Formula; Case; Method; Remark; BE(Pt 4f7/2) relative to the Fermi edge with single-line experimental calibration [eV]; Pt 4f7/2 BE shift from the substrate signal [eV]; Initial-state Pt 4f7/2 chemical shift referenced to the substrate signal [eV]; Final-state (screening) contribution to the Pt 4f7/2 binding energy shift from the substrate line [eV]
adsorbate-free Pt(111); "surface Pt atom (bonded to 9 Pt, and to Si of the adsorbate; 0.1 Å above the adsorbate-free surface's top heavy atom) beside the adsorbed product of the step SiH4 → SiH3* + H*, θ = 0.94 nm⁻²"; r2SCAN ΔSCF on r2SCAN+rVV10 geometries; "its lab check passed, but had no case like this; the program warned about the relaxation's electronic state; the product may have lower forms"; 71.49; 0.43; -0.07; 0.50